formula & symmetry & theory & remark & energy of mixing from InBiTa2O8 and BiAsTa2O8 in the P-1 structure [meV/atom] \\
\hline
AsBi$_2$InO$_{16}$Ta$_4$ & P1 & WC & doubtful: it includes the strain energy of another functional's geometry & 2.121 \\